Computed values

Q: What does r²SCAN+rVV10 give for non-crystalline Zr₂₉.₁Bi₃Ti₁.₇O₆₆.₂ (remark: a learned potential made the glass; this method failed its lab check; its conductivities tend to be low)?
A: The Allen-Feldman thermal conductivity at room temperature is 0.981 W m⁻¹ K⁻¹ and the thermal diffusivity at room temperature is 0.395 mm²/s.

Task: estimate the r²SCAN+rVV10 result for non-crystalline Ta₁₈.₇Al₅.₇Zr₅.₇Ba₁.₆O₆₈.₃ (remark: a learned potential made the glass; this method failed its lab check; its conductivities tend to be low).
Answer: Allen-Feldman thermal conductivity at room temperature 0.728 W m⁻¹ K⁻¹ and thermal diffusivity at room temperature 0.324 mm²/s

Q: What does r²SCAN+rVV10 give for non-crystalline InSeS (atomic ratio In:Se:S = 8:61:31) (remark: a learned potential made the glass; this method failed its lab check; its conductivities tend to be low)?
A: The Allen-Feldman thermal conductivity at room temperature is 0.131 W m⁻¹ K⁻¹ and the thermal diffusivity at room temperature is 0.0999 mm²/s.

Task: estimate the r²SCAN+rVV10 result for non-crystalline Si₂₂.₄Al₆Ca₃.₆Ge₃.₆O₆₄.₅ (remark: a learned potential made the glass; this method failed its lab check; its conductivities tend to be low).
Answer: Allen-Feldman thermal conductivity at room temperature 0.828 W m⁻¹ K⁻¹ and thermal diffusivity at room temperature 0.456 mm²/s

Q: What does r²SCAN+rVV10 give for non-crystalline Si–Al–O–N (35.2 at.% Si, 1.9 at.% Al, 42.1 at.% O and 20.8 at.% N) (remark: a learned potential made the glass; this method failed its lab check; its conductivities tend to be low)?
A: The Allen-Feldman thermal conductivity at room temperature is 1.03 W m⁻¹ K⁻¹ and the thermal diffusivity at room temperature is 0.559 mm²/s.

Q: What does r²SCAN+rVV10 give for non-crystalline Pb₂₁.₃Bi₁₂.₈Te₈.₅O₅₇.₄ (remark: a learned potential made the glass; this method failed its lab check; its conductivities tend to be low)?
A: The Allen-Feldman thermal conductivity at room temperature is 0.341 W m⁻¹ K⁻¹ and the thermal diffusivity at room temperature is 0.189 mm²/s.

Q: What does r²SCAN+rVV10 give for non-crystalline Hf₁₆.₇Ta₁₄.₂O₆₉ (remark: a learned potential made the glass; this method failed its lab check; its conductivities tend to be low)?
A: The Allen-Feldman thermal conductivity at room temperature is 0.797 W m⁻¹ K⁻¹ and the thermal diffusivity at room temperature is 0.324 mm²/s.

Q: What does r²SCAN+rVV10 give for non-crystalline Ge₁₈.₃Si₁₅O₆₆.₇ (remark: a learned potential made the glass; the cells have voids; this method failed its lab check; its conductivities tend to be low)?
A: The Allen-Feldman thermal conductivity at room temperature is 0.637 W m⁻¹ K⁻¹ and the thermal diffusivity at room temperature is 0.374 mm²/s.